Calculated properties

At the MS1 level, Cu2Sr (No. 141) shows a volume of 22 Å^3/atom.